Computed values

[r²SCAN+rVV10] Ba2CaAg3Bi4 (P-4m2): ⟨V_Bader⟩(Ba) = 30.1 Å3, ⟨V_Bader⟩(Ca) = 15.5 Å3, ⟨V_Bader⟩(Ag) = 25.8 Å3, ⟨V_Bader⟩(Bi) = 38.3 Å3